According to LDA, rutile TiO2 with 2 Ti replaced by Al and 1 oxygen vacancy in a supercell of 16 formula units (coherent epitaxial (101) film on SnO2, most stable of the arrangements tested, P1 structure, in the ideal rutile frame) (remark: the same calculation in r2SCAN+rVV10 missed its lab check; the rutile cell can't hold a distortion that may lower it; for one orientation of the dopants; r2SCAN+rVV10 missed a lab check of how strain shifts anatase's soft mode; undoped rutile TiO2 comes out much too soft) has a soft-mode frequency along the a axis of 56 cm⁻¹, a polar soft-mode frequency ωSM along b of 56 cm⁻¹, a soft-mode frequency along the c axis of 56 cm⁻¹, a soft-mode fraction of the ionic dielectric constant along a of 0.63, a soft-mode fraction of the ionic dielectric tensor component ε_ion,bb of 0.59 and a fraction of the c-axis ionic permittivity due to the soft mode of 0.16.
According to r²SCAN+rVV10, the anatase polymorph of TiO2 with 1 O-site vacancy and substitution of 2 Ti by Dy per 16 formula units (most stable arrangement identified, P1 cell fully relaxed at 0 GPa, ideal anatase axis convention with a ≤ b) (remark: this method missed its lab check; the anatase cell is probably only metastable; functionals disagree on whether it's polar; the cell is polar, so this may be a frozen ferroelectric's response) has a soft-mode frequency along the a axis of 244 cm⁻¹, a polar soft-mode frequency ωSM along b of 256 cm⁻¹, a soft-mode frequency along the c axis of 311 cm⁻¹, a soft-mode fraction of the ionic dielectric constant along a of 0.18, a soft-mode fraction of the ionic dielectric tensor component ε_ion,bb of 0.19 and a fraction of the c-axis ionic permittivity due to the soft mode of 0.09.
According to PBEsol, anatase TiO2 co-doped with 1 Ga and 1 Sb on Ti sites per 8 formula units (most stable configuration found, cell and ions fully relaxed, P-42m symmetry, ideal anatase axes (a ≤ b)) (remark: the same calculation in r2SCAN+rVV10 missed its lab check) has a soft-mode frequency along the a axis of 249 cm⁻¹, a polar soft-mode frequency ωSM along b of 249 cm⁻¹, a soft-mode frequency along the c axis of 306 cm⁻¹, a soft-mode fraction of the ionic dielectric constant along a of 0.55, a soft-mode fraction of the ionic dielectric tensor component ε_ion,bb of 0.55 and a fraction of the c-axis ionic permittivity due to the soft mode of 0.29.
At the r²SCAN+rVV10 level, rutile TiO2 with 1 Al for Ti and 1 Ta for Ti in 8 formula units (lowest arrangement found, (110) film at -2% biaxial strain, space group Cm, the ideal rutile cell's axes a ≤ b) (remark: this method missed its lab check; for one orientation of the dopants; the cell is polar, so this may be a frozen ferroelectric's response; r2SCAN+rVV10 missed a lab check of how strain shifts anatase's soft mode; undoped rutile TiO2 comes out much too soft) shows a soft-mode frequency along the a axis of 58 cm⁻¹, a polar soft-mode frequency ωSM along b of 58 cm⁻¹, a soft-mode frequency along the c axis of 228 cm⁻¹, a soft-mode fraction of the ionic dielectric constant along a of 0.28, a soft-mode fraction of the ionic dielectric tensor component ε_ion,bb of 0.28 and a fraction of the c-axis ionic permittivity due to the soft mode of 0.24.
According to r²SCAN+rVV10, the Sr5Ti4O13 member of the Ruddlesden-Popper homologous series ((001) film at 0% biaxial strain, space group Ccce, the ideal Ruddlesden-Popper cell's axes a ≤ b) (remark: this method missed its lab check; functionals disagree on whether it's polar; r2SCAN+rVV10 missed a lab check of how strain shifts anatase's soft mode) has a soft-mode frequency along the a axis of 48 cm⁻¹, a polar soft-mode frequency ωSM along b of 48 cm⁻¹, a soft-mode frequency along the c axis of 174 cm⁻¹, a soft-mode fraction of the ionic dielectric constant along a of 0.41, a soft-mode fraction of the ionic dielectric tensor component ε_ion,bb of 0.41 and a fraction of the c-axis ionic permittivity due to the soft mode of 0.13.
At the LDA level, rutile TiO2 with 2 Ti replaced by Al and 1 oxygen vacancy in a supercell of 12 formula units (most favorable arrangement found, cell and ions relaxed, space group Pm, axes referred to ideal rutile, a ≤ b) (remark: the same calculation in r2SCAN+rVV10 missed its lab check; the cell is polar, so this may be a frozen ferroelectric's response; undoped rutile TiO2 comes out much too soft) shows a soft-mode frequency along the a axis of 93 cm⁻¹, a polar soft-mode frequency ωSM along b of 93 cm⁻¹, a soft-mode frequency along the c axis of 51 cm⁻¹, a soft-mode fraction of the ionic dielectric constant along a of 0.26, a soft-mode fraction of the ionic dielectric tensor component ε_ion,bb of 0.26 and a fraction of the c-axis ionic permittivity due to the soft mode of 0.48.
According to PBEsol, TiO2 (anatase) ((001) film clamped to the lattice of CaRuO3, space group I41/amd, the ideal anatase cell's axes a ≤ b) (remark: the same calculation in r2SCAN+rVV10 missed its lab check; r2SCAN+rVV10 missed a lab check of how strain shifts anatase's soft mode) has a soft-mode frequency along the a axis of 199 cm⁻¹, a polar soft-mode frequency ωSM along b of 199 cm⁻¹, a soft-mode frequency along the c axis of 334 cm⁻¹, a soft-mode fraction of the ionic dielectric constant along a of 0.90, a soft-mode fraction of the ionic dielectric tensor component ε_ion,bb of 0.90 and a fraction of the c-axis ionic permittivity due to the soft mode of 1.
According to LDA, TiO2 in its rutile form (0% biaxially strained (111) layer, P42/mnm symmetry, axes in the ideal rutile setting, a ≤ b) (remark: the same calculation in r2SCAN+rVV10 missed its lab check; r2SCAN+rVV10 missed a lab check of how strain shifts anatase's soft mode; undoped rutile TiO2 comes out much too soft) has a soft-mode frequency along the a axis of 129 cm⁻¹, a polar soft-mode frequency ωSM along b of 129 cm⁻¹, a soft-mode frequency along the c axis of 123 cm⁻¹, a soft-mode fraction of the ionic dielectric constant along a of 0.49, a soft-mode fraction of the ionic dielectric tensor component ε_ion,bb of 0.49 and a fraction of the c-axis ionic permittivity due to the soft mode of 1.